Simulation summary

Compound & Symmetry & System & Method & Remark & Result \\
\hline
InGa$_2$PSb$_2$ & P3m1 & neutral Ga-on-Sb antisite defect ($\mathrm{Ga_{Sb}}$) (next to 3 Ga and 1 In), 24-atom host supercell & DFT (PBE) & - & average DOS within approximately ±0.4 eV of the Fermi level 0.229 states/eV per atom \\
(11-20) W$_2$GeSi surface & P-6m2 & 9.4 Å slab & DFT (PBEsol) & - & average DOS within approximately ±0.2 eV of the Fermi level 0.549 states/eV per atom \\
Hf$_3$N$_4$ & Fd-3m & neutral missing Hf atom ($\mathrm{v_{Hf}}$) (6-fold site), 28-atom host supercell & r2SCAN meta-GGA & doubtful: the moment doesn't fit the electron count, so bands are partly filled on this k-mesh & net μ$_{spin}$ per cell 3.893 μB; largest atomic spin magnetic moment 0.373 μB \\
W$_4$S$_3$Se$_5$ & P3m1 & neutral missing W atom ($\mathrm{v_{W}}$) (site 2 of 4), pure-element reservoirs, 36-atom supercell & MACE-MPA-0+D3(BJ) (machine-learned potential) & - & energy of formation 3.62 eV \\
GeSe$_2$ & - & slab cut parallel to the (110) plane, thickness ≈ 7 Å, S substituted for the outermost Se & DFT (PBEsol) & - & mean NN distance 2.384 angstrom; geometric thickness (center to center of the outermost atoms) 6.110 angstrom; distance from a substituent to the closest unsubstituted atom of the slab 2.201 angstrom \\
ZnSn$_3$O$_4$ & - & isolated sheet & DFT (PBEsol) & doubtful & electron affinity χ 2.81 eV \\
(100) W$_2$MoSi$_6$ surface & C2/m & 5.9 Å slab & DFT (PBE) & - & surface energy γ 2.38 J/m² \\
TiBrCl & P4/nmm & (100) surface, 11.0 Å film & WC & doubtful: it includes the strain energy of another functional's geometry & surface energy γ 0.16 J/m² \\